Simulation summary

Crystal; Space group; System; Functional; Remark; Isotropic ⁷⁵As hyperfine coupling a [MHz]; Axial ⁷⁵As hyperfine coupling b (A∥ = a + 2b) [MHz]
zincblende GaAs; #216; gallium vacancy paired with a hydrogen interstitial (V_Ga–H_i), charge -1, spin 1/2, about Cs symmetry, nucleus: As with 4 Ga at 2.45 to 2.49 Å, 4.16 Å from the atom with the most spin, mean of 2 alike; HSE06; "probably depends on the cell's size; the isotropic part lacks core polarization; in a test radical the isotropic part was over 25% off the all-electron value"; 15.9; 16.6